DFT results

Q: What does r²SCAN give for Re4Ta3Zr (space group Im-3m, No. 229) (substrate: Cu(111))?
A: The strain ε at the optimal simple lattice match with Cu(111) is 21.2 % and the minimum coincidence cell area A_min on Cu(111) (misfit ≤ 2%) is 72 Å².